Compound	Symmetry	Theory	Band gap E_g of an isolated single layer at the HSE06 level [eV]
tetragonal Sb2OS2	P4/nmm	the single-layer tool (HSE06, on r²SCAN+rVV10's structure)	0.62